| Formula | Space group | Theory | Result |
|---|---|---|---|
| ordered AlAs₀.₃₇₅Sb₀.₆₂₅ | #160 | HSE06 | computed VBM–CBM gap 1.17 eV |
| CdNi₃O₄ | #223 | CHGNet 0.3.0 (machine-learned potential) | polycrystalline P-wave velocity 4.764 km s⁻¹; speed of sound (shear waves, polycrystal) 2.469 km s⁻¹; elastic Debye temperature θD 370.4 K |
| ordered Mg₀.₆Hg₀.₄S₀.₂Te₀.₈ | #160 | PET-OMat-S (machine-learned potential) | G_VRH 12.80 GPa; E_Hill 34.38 GPa; elastic tensor component C11 57.75 GPa; elastic tensor component C12 28.42 GPa; elastic tensor component C13 23.53 GPa; elastic tensor component C33 61.23 GPa |
| RhPt₅Cu₄ | #123 | LDA | average DOS within approximately ±0.2 eV of the Fermi level 1.130 states/eV per atom |